ordered In₀.₅Ga₀.₅F₃ in P-31c by r2SCAN shifted to the HSE06 gap -> onset of direct absorption at 1 per μm 7.15 eV, calculated onset above band gap 0.27 eV, onset of direct absorption at 10 per μm 7.69 eV, direct absorption at 589 nm 0.00 per μm, efficiency of an ideal solar cell 0.5 μm thick by direct absorption 0.0 %
BaAu₂S₂ in I4₁/amd by r2SCAN+rVV10 -> elastic constant (C11) 73.2 GPa, elastic constant (C12) 10.3 GPa, elastic constant (C13) 31.0 GPa, elastic constant (C33) 108 GPa, elastic constant (C44) 4.4 GPa, elastic constant (C66) 5.1 GPa
TlPdBr3 in C2/c by r2SCAN + SOC -> valence spin splitting 0.00 meV, valence spin splitting coefficient α 0.00 eV Å, conduction spin splitting 0.00 meV, conduction spin splitting coefficient α 0.00 eV Å
BaEuSn in Pnma by r²SCAN -> mean Bader charge (Ba) 1.15 e, mean Bader charge (Eu) 1.10 e, mean Bader charge (Sn) -2.25 e
Mg₈PdSn₂ in Immm by r²SCAN -> states at the Fermi level per eV per atom of its element (Pd 4d) 0.083, states at the Fermi level per eV per atom of its element (Sn 5s) 0.033, states at the Fermi level per eV per atom of its element (Sn 5p) 0.42
MoPd₉Cu₂ in P4/mmm by r²SCAN -> width of hyperbolic range 0.00 eV, mean interband ε2 from 800 to 2500 nm 69
LaCoHf₂N₄ in Cmcm by r²SCAN -> electrons per atom (filled shells, La 5d) 1.5, band centre from the Fermi level (filled shells, La 5d) -3.91 eV, electrons per atom (filled shells, La 4f) 0.3, band centre from the Fermi level (filled shells, La 4f) -2.69 eV, electrons per atom (filled shells, Co 3d) 7.4, band centre from the Fermi level (filled shells, Co 3d) -2.86 eV
LiBiMgO4 in Imma by r²SCAN -> energy above hull 12 meV/atom, cohesive energy 4.22 eV/atom, density 5.91 g/cm³, formation energy with spin-orbit coupling -1.732 eV/atom